Al3Zn7 [C2/m, #12]; DFT-r2SCAN; average Zn-site bond length (first coordination sphere) 2.841 angstrom